Computed values

HSE06 predicts that the complex formed by a substitutional phosphorus impurity at the silicon site and a substitutional nitrogen impurity at the oxygen site in ZrSiO₄ (zirconium silicate) (space group I4₁/amd) (charge +1, spin 1/2, about Cs symmetry, nucleus: Si with 4 O at 1.62 to 1.63 Å, 3.55 Å from the atom with the most spin, mean of 2 alike) has a net unpaired spin inside the atomic Voronoi polyhedron of 0.000 electrons. r2SCAN+rVV10 predicts that the removal of one surface atom as CBr4(g) on 4H-SiC(000-1), with one H on each top C atom, after replacing 12.2 H per nm² by Br (0.98 nm² cell) (remark: not checked against measurements; a rebuilt layer, which a real surface needn't reach; an upper bound; on the hexagonally stacked one of this polytype's two terraces) has a removal energy at the easiest site found, with any ligands taken from the surface of 4.13 eV. r2SCAN ΔSCF gives a Hf atom (bonded to 6 O at 2.00 to 2.36 Å and 1 N at 2.64 Å; 2.5 Å from the defect's centre; 2.8 Å into the monoclinic HfO2(010) from the electrode's outer plane) at an O vacancy (4.4 Å into the monoclinic HfO2(010) from the electrode's outer plane) in a stack of monoclinic HfO2(010) between TiN(001) electrodes (remark: atoms' shifts narrowly missed their lab check; one small model of the interface; the stack has a lower, rebuilt form; the oxide's binding energies are probably too high) a Hf 4f XPS binding energy difference (solid vs. Fermi level minus gas-phase HfF₄ vs. vacuum level) of -8.53 eV. PBEsol on r2SCAN geometries predicts that interstitial Ni in amorphous Si₂N₂O (q = 0, average of the lowest-energy sites of the cells) (remark: not checked against measurements; a learned potential made the glass) has an E_sol (ref. bulk Ni) of 1.34 eV and a dissolution energy with respect to a free Ni atom of -4.12 eV. RPBE//rev-vdW-DF2 gives CH3O adsorbed on Mo(321) precovered with 1.2 C6H6 per nm² (1.67 nm² cell) (remark: the same calculation in rev-vdW-DF2 missed its lab check on clean surfaces; the clean surface's cell may differ in width) an adsorption energy penalty vs. the clean surface (positive = weaker binding) of 0.07 eV. r2SCAN+rVV10 in VASP predicts that WCl₅ bound to hydroxylated bixbyite-phase In₂O₃(111), areal density of bridging OH 3.4/nm² (molecularly adsorbed at 0.56 per nm²) (remark: not checked against measurements; the gap nearly closes, so it's sensitive to the cell and method; a bond of the surface opens) has a binding energy to the surface (negative if bound) of -3.72 eV. r2SCAN+rVV10 gives RuCp2 adsorbed on hydroxylated tetragonal SrTiO3(001), SrO-ended, with 3.3 OH that bridge two Sr and 3.3 lattice OH per nm² (molecularly adsorbed at 0.83 per nm²) (remark: the real surface's reconstruction is left out; the surface is metastable, as it has a lower form) a d_min(H_ads···Sr_surf), nonbonded of 3.08 Å and a largest change in Ru-C bond length on adsorption of 0.020 Å. r2SCAN gives silver at an interstitial site in hexagonal gallium nitride (defect charge of +1) a Ga Bader charge averaged over 4 atoms located 3.3 Å from the center of the defect of 1.60 e, a N Bader charge averaged over 2 atoms located 3.5 Å from the center of the defect of -1.59 e and a net Bader charge of one gallium atom located 3.6 Å from the centre of the defect of 1.60 e. r2SCAN with a full core hole predicts that an O atom (neighbours In at 2.13 Å (which has 5 O), In at 2.13 Å (6 O), In at 2.14 Å (6 O), In at 2.35 Å (5 O)) in In-Ga-Zn oxide (amorphous, 3:1:1 metal atomic ratio) (quenched sample no. 8, free of defects, convolved with a 1 eV broadening function, energies calibrated on the observed peak of ZnO) (remark: such values missed their lab check; a learned potential made the glass) has an oxygen K-edge photoabsorption onset (defined by σ reaching 0.25 Mb) of 531.80 eV, a centre of gravity of the oxygen K-edge X-ray absorption spectrum over 528–548 eV of 538.18 eV, an O K-edge NEXAFS peak position (1st of 2) of 533.2 eV and an O K-edge absorption peak energy (2nd of 2 peaks) of 538.5 eV. r2SCAN-D4/SMD//B3LYP-D4 predicts that aqueous Ge–Si hydrolysis (cluster: Ge(OH)₃-SiH₃, model for: SiGe, reagent: H2O, assisting species: H₃PO₄) (extra explicit H2O: 3, etchant: 1 mol/L, pathway: direct, no adduct) (remark: this method missed its lab check; the change with temperature is unreliable; ωB97M-V's barriers for Ge and SiGe are far above those from measured etch rates) has a log10 of the Eyring rate constant per bond (s⁻¹) at 80 °C and 1 M etchant of -13.9 and a log10 of the Eyring rate constant per bond (s⁻¹) at 160 °C and 1 M etchant of -10.8. LDA gives a bilayer of BiTeCl (Te-Bi-Cl from the bottom) on BiTeCl (Cl-Bi-Te from the bottom) sliding from AcB CbA to AcB AcB stacking (sites lettered from the bottom, anions in capitals) (remark: not checked against measurements) a cell parameter a (kept at the isolated-layer value) of 4.183 Å, a sliding barrier (out of AcB AcB stacking) of 45.11 meV per unit cell, a sliding barrier per area (out of AcB AcB stacking) of 2.977 meV/Å², a sliding barrier (out of AcB CbA stacking) of 14.78 meV per unit cell and a peak interlayer shear stress (out of AcB AcB stacking) of 600 MPa. r2SCAN predicts that Ru-site Pt in amorphous Ru₇₀Ta₃₀ (site average) (remark: not checked against measurements; a learned potential made the glass; sites were chosen for an easy hop of the host's atom) has an E_b(solute–V_Ru), neighbouring pair, positive for attraction of 0.17 eV and a hopping barrier to a neighbouring vacant Ru site of 0.30 eV. rev-vdW-DF2 gives the band of the symmetric C-H stretch of CH3 bonded to Si (2 modes per cell) at the reacting site before the step O-H* + O-SiMe2(NMe2)* → (O)2SiMe2* + HNMe2 (earlier: SiMe2(NMe2)2 binds at O-H and loses NMe2 as HNMe2) on amorphous InGaZnO₄ surface with 6.9 OH groups per nm² (1.2 nm² per periodic cell) (remark: one small patch, and a learned potential made the glass) an average interatomic distance in the bonds that stretch of 1.104 Å. rev-vdW-DF2 on r2SCAN+rVV10 geometries gives the reaction W-O + H2S → W-SH + H-O of one molecule with one W-O bond in amorphous phase of WO₃ (at one 1.7 Å bond picked for a low transition state, with the attacked W bonded to 4 O, and the leaving O to 1 W) (remark: barely checked against measurements; a learned potential made the glass; other bonds change too; its cells are open ones, with large voids; probably about 0.2 eV too low, to judge by coupled cluster on molecules; the search is unsure in glasses with a metal; includes the molecule's move from another atom, where it may react more easily; the attacked bond doesn't fully break) an activation energy E_a from the lowest-energy pre-reaction state at the bond of 0.52 eV. optB88-vdW on rev-vdW-DF2 geometries gives an ordered monolayer of the thiol C12H26S (R-SH → RS* + ½ H2, R = dodecyl) on Nb(110) (clean surface) (molecular coverage 4.34 nm⁻², 1 per periodic cell) (remark: this kind of calculation missed its lab check; such changes were mostly too negative; noisy by about 0.05 eV) a Φ_coated − Φ_uncoated of -2.10 eV. transition-state theory on PBEsol with r2SCAN+rVV10's prefactor predicts that one Cu adatom on 0.25 ML S/Pt(111) (remark: not checked against measurements; the added element's arrangement is assumed) has a site-to-site jump frequency per path along the easiest direction at 25 °C of 8.2e+06 s⁻¹, a site-to-site jump frequency per path along the easiest direction at 100 °C of 1.1e+08 s⁻¹, a site-to-site jump frequency per path along the easiest direction at 250 °C of 1.9e+09 s⁻¹ and a site-to-site jump frequency per path along the easiest direction at 400 °C of 9.6e+09 s⁻¹.